Q: What does DFT-r2SCAN give for Ge2Ga2Te5 (P-3m1) (remark: doubtful: it includes the strain energy of another functional's geometry)?
A: The formation energy is -0.1 eV atom⁻¹.